Calculated properties

Compound & Symmetry & Case & Method & Remark & Result & measured \\
\hline
BeAl2As2I2 & P-42_1m & - & HSE06+D3 & - & magnetic moment per atom 0.00 μB per atom & - \\
(01-12) CuAcO2 surface & R-3m & - & r2SCAN+rVV10 & - & surface energy per unit area 0.71 J/m2 & - \\
sodium fluoride (NaF) & Pm-3m & - & r²SCAN & - & theoretical energy gap 7.06 eV & NaF (Fm-3m): band gap 11.5 eV \\
Bi2Zn5Si4F36 & P-3 & (0001) surface & HSE06, with the vacuum from r2SCAN+rVV10 & - & IP (HSE06) 11.90 eV; EA (HSE06, most stable surface) 7.03 eV & - \\
Hf2Ni3Ge4 & Cmce & - & r²SCAN & - & magnetic moment per atom 0.00 μB per atom & - \\
(210) NbIrGe surface & Pnma & - & r²SCAN & - & work function 4.63 eV & - \\
2H-SiC drift region with a thickness of 7 µm and a doping level of 2 × 10¹⁵ cm⁻³ & - & - & GGA-PBEsol & - & formation energy relative to the binaries 0.6 meV per atom & - \\
phosphorus in the (001) face of silicon with the bromine chemical potential set to Δμ = −0.5 eV & - & - & VASP (PBE) & - & γ 0.805 J/m2; Δμ at which the surface clears -0.938 eV; average surface stress -0.0959 N/m; distance to the nearest phase boundary 0.40 eV; E_segr -1.05 eV & - \\
Zn knocked out of GaP at −2% strain & - & - & our DFT code (PBE, frozen lattice) & - & threshold displacement energy 7.86 eV; minimum electron kinetic energy for displacement (E_min) 196 keV; energy stored in the Frenkel pair 6.40 eV; recombination barrier 1.46 eV & - \\
(10-10) BiCuTeSe surface & P6_3mc & - & r2SCAN+rVV10 & - & surface energy per unit area 0.41 J/m2 & - \\
Sc3CdO & Pm-3m & - & r²SCAN & - & mean atomic volume 17.3 Å³/atom & - \\
NaPaO3 & Pnma & - & r²SCAN & - & magnetic moment per atom 0.00 μB per atom & - \\
CuInSe2 containing 10^18 Li atoms/cm³, grown at 600 °C, anion richness 1 (0 = anion-poor, 1 = anion-rich) and copper share 0.8 & - & - & VASP (PBEsol) & a lower limit & log10 of the solid solubility limit in atoms/cm³ 21.50 & - \\
(100) L12 Zr3Al surface & - & - & r2SCAN+rVV10 & - & surface energy per unit area 1.98 J/m2 & - \\
Sr3CaZrO6 & R-3c & - & r²SCAN & - & mean atomic volume 15.3 Å³/atom & - \\
TlGeCl2F & P2_1/m & - & optB86b-vdW & - & mean atomic volume 27.9 Å³/atom & - \\